Simulation summary

Task: estimate the r²SCAN+rVV10//rev-vdW-DF2 result for H2O* → OH* + H* on Mo(110) precovered with 2.9 (CH3)3CN/nm² (1.75 nm² cell) (remark: the same calculation in rev-vdW-DF2 missed its lab check on clean surfaces' barriers).
Answer: activation barrier from the adsorbed reactant 0.32 eV and reverse activation barrier from the separately adsorbed products 2.10 eV

Q: What does optB88-vdW//rev-vdW-DF2 give for the bond scission of adsorbed CH2CO that gives CH2C* and O* on rhodium (100) (remark: the same calculation in rev-vdW-DF2 missed its lab check)?
A: The activation barrier from the adsorbed reactant is 1.16 eV and the energy of the transition state relative to the gas-phase reactant is -1.05 eV.

Q: What does rev-vdW-DF2 give for the reaction CH3CH(CH3)OH* → CH3CH(CH2)OH* + H* on Ru(0001) precovered with 1.9 chd per nm² (1.59 nm² cell, chd: 1,3-cyclohexadiene) (remark: this method missed its lab check on clean surfaces' barriers)?
A: The activation barrier from the adsorbed reactant is 0.77 eV.

Q: What does rev-vdW-DF2 give for the reaction cyclo[C(O)CCCHCHCH]* → CCCHCHCHCO* on Ir(100) (remark: this method missed its lab check)?
A: The activation barrier from the adsorbed reactant is 0.74 eV.

Task: estimate the optB88-vdW//rev-vdW-DF2 result for the reaction SiHCl3* → SiCl3* + H* on Si-terminated C54-TiSi2(111) precovered with 13.2 F per nm² (1.36 nm² cell) (remark: the same calculation in rev-vdW-DF2 missed its lab check on clean surfaces' barriers; the surface itself rearranges; the layer rearranges into a lower form than its reference; the barrier may be too high, as the path starts above the reactants' lowest state; counts from the reactant's rearranged layer; the top may be too high, as its layer is in a higher form than the reactant's; the search may have missed a lower arrangement of the layer; may include a further rebuilding of the surface; the layer is metastable).
Answer: activation barrier from the adsorbed reactant 2.24 eV

Task: estimate the optB88-vdW//rev-vdW-DF2 result for the decomposition of chemisorbed or physisorbed Al(CH3)F2 to surface-bound Al(CH3)F and F on Al/Ru-terminated RuAl(110) (remark: the same calculation in rev-vdW-DF2 missed its lab check; the top lies below the separated reactants or products).
Answer: activation barrier from the adsorbed reactant 0.52 eV and energy of the transition state relative to the gas-phase reactant -1.16 eV

Q: What does r²SCAN+rVV10//rev-vdW-DF2 give for the reaction Zr(C2H5)CpCl2* → ZrCpCl2* + C2H5* on Al-terminated D023-ZrAl3(110) (remark: the same calculation in rev-vdW-DF2 missed its lab check; a bond is so stretched that an adsorbate may be little more than its pieces)?
A: The activation barrier from the adsorbed reactant is 0.04 eV.